Q: What does r2SCAN on HSE06 geometries give for a substitutional La impurity at the Hf site paired with interstitial Cu in monoclinic hafnium(IV) oxide [P2<sub>1</sub>/c] (charge +1, spin 1/2, about C1 symmetry, nucleus: O with 1 Cu at 1.91 Å and 3 Hf at 2.13 to 2.20 Å, 1.91 Å from the atom with the most spin)?
A: The ¹⁷O quadrupolar coupling constant C<sub>Q</sub> is -3.42 MHz and the net unpaired spin inside the atomic Voronoi polyhedron is 0.109 electrons.

Task: estimate the r2SCAN on HSE06 geometries result for F on O's site next to W on Hf's site in HfZrO4 [Pc] (polar orthorhombic phase, Hf and Zr in alternate (001) planes, charge 0, spin 3/2, on the O site with 2 Hf and 1 Zr at a mean 2.11 Å, about C1 symmetry, nucleus: O with 2 Zr at 2.12 to 2.25 Å, 1 W at 2.16 Å and 1 Hf at 2.23 Å, 2.16 Å from the atom with the most spin).
Answer: ¹⁷O quadrupolar coupling constant C<sub>Q</sub> -1.58 MHz and net unpaired spin inside the atomic Voronoi polyhedron 0.083 electrons

Q: What does r2SCAN on HSE06 geometries give for a substitutional Ru impurity at the Ge site in rutile germanium(IV) oxide [P4<sub>2</sub>/mnm] (charge 0, spin 1, about D2h symmetry, nucleus: O with 2 Ge at 1.88 Å and 1 Ru at 1.95 Å, 1.95 Å from the atom with the most spin, mean of 2 alike)?
A: The ¹⁷O quadrupolar coupling constant C<sub>Q</sub> is 7.02 MHz and the net unpaired spin inside the atomic Voronoi polyhedron is 0.089 electrons.

Q: What does r2SCAN on HSE06 geometries give for Fe on La's site in hexagonal La2O3 [P-3m1] (charge +1, spin 3, about Cs symmetry, nucleus: O with 1 Fe at 1.92 Å and 3 La at 2.37 Å, 1.92 Å from the atom with the most spin)?
A: The ¹⁷O quadrupolar coupling constant C<sub>Q</sub> is -2.17 MHz and the net unpaired spin inside the atomic Voronoi polyhedron is 0.208 electrons.

Task: estimate the r2SCAN on HSE06 geometries result for a substitutional N impurity at the O site paired with a Mg vacancy defect in rock-salt magnesium monoxide (charge +1, spin 1, about Cs symmetry, nucleus: O with 5 Mg at 1.98 to 2.07 Å, 2.54 Å from the atom with the most spin, mean of 2 alike).
Answer: ¹⁷O quadrupolar coupling constant C<sub>Q</sub> 1.01 MHz and net unpaired spin inside the atomic Voronoi polyhedron 0.064 electrons

Q: What does r2SCAN on HSE06 geometries give for F on O's site next to F on O's site in alpha-Al2O3 [R-3c] (charge +1, spin 1/2, about C2 symmetry, nucleus: O with 4 Al at 1.86 to 1.99 Å, 1.99 Å from the atom with the most spin) (remark: this charge is never the stable one)?
A: The ¹⁷O quadrupolar coupling constant C<sub>Q</sub> is 2.05 MHz and the net unpaired spin inside the atomic Voronoi polyhedron is 0.099 electrons.

Task: estimate the r2SCAN on HSE06 geometries result for Mn on Y's site in cubic Y2O3 [Ia-3] (charge -1, spin 5/2, on the Y site with 6 O at a mean 2.28 Å, about S6 symmetry, nucleus: O with 3 Y at 2.22 to 2.29 Å and 1 Mn at 2.30 Å, 2.3 Å from the atom with the most spin, mean of 6 alike).
Answer: ¹⁷O quadrupolar coupling constant C<sub>Q</sub> -1.76 MHz and net unpaired spin inside the atomic Voronoi polyhedron 0.047 electrons

Q: What does r2SCAN on HSE06 geometries give for a substitutional Zr impurity at the Si site paired with a substitutional Zr impurity at the Si site in alpha-quartz silicon(IV) oxide [P3<sub>2</sub>21] (charge -1, spin 1/2, about C1 symmetry, nucleus: O with 1 Si at 1.59 Å and 1 Zr at 1.97 Å, 4.64 Å from the atom with the most spin) (remark: a lower, rearranged state exists)?
A: The ¹⁷O quadrupolar coupling constant C<sub>Q</sub> is -2.60 MHz and the net unpaired spin inside the atomic Voronoi polyhedron is 0.021 electrons.

Task: estimate the DD-PBE0 on HSE06 geometries result for Y on Ti's site next to Y on Ti's site in anatase TiO2 [I41/amd] (charge -1, spin 1/2, about C1 symmetry, nucleus: O with 3 Ti at 1.91 to 1.99 Å, 2.6 Å from the atom with the most spin) (remark: the sign means little, as η is near 1).
Answer: ¹⁷O quadrupolar coupling constant C<sub>Q</sub> 1.14 MHz

Task: estimate the r2SCAN on HSE06 geometries result for Ca on Ga's site next to Li on Ga's site in β-Ga2O3 [C2/m] (charge -2, spin 1/2, on the Ga site with 4 O at a mean 1.84 Å and the Ga site with 6 O at a mean 2.00 Å, about C1 symmetry, nucleus: O with 2 Ga at 1.78 to 1.84 Å and 1 Li at 1.84 Å, 2.66 Å from the atom with the most spin).
Answer: ¹⁷O quadrupolar coupling constant C<sub>Q</sub> -5.14 MHz and net unpaired spin inside the atomic Voronoi polyhedron 0.090 electrons

Q: What does hybrid DFT (HSE06) give for a substitutional Al impurity at the Si site paired with a substitutional Ti impurity at the Hf site in zircon-type hafnium(IV) silicate (charge 0, spin 1/2, about Cs symmetry, nucleus: O with 1 Si at 1.63 Å and 2 Hf at 2.11 to 2.29 Å, 2.85 Å from the atom with the most spin, mean of 2 alike) (remark: the sign means little, as η is near 1)?
A: The ¹⁷O quadrupolar coupling constant C<sub>Q</sub> is 2.92 MHz and the EFG asymmetry (V<sub>xx</sub> − V<sub>yy</sub>)/V<sub>zz</sub> is 0.92.

Q: What does r2SCAN on HSE06 geometries give for a substitutional Sn impurity at the In site paired with an O interstitial in bixbyite diindium trioxide [Ia-3] (charge 0, spin 1/2, on the In site with 6 O at a mean 2.19 Å, about C1 symmetry, nucleus: O with 1 Sn at 2.08 Å, 2 In at 2.09 to 2.16 Å and 1 O at 2.14 Å, 2.14 Å from the atom with the most spin) (remark: this charge is never the stable one)?
A: The ¹⁷O quadrupolar coupling constant C<sub>Q</sub> is -3.74 MHz and the net unpaired spin inside the atomic Voronoi polyhedron is 0.362 electrons.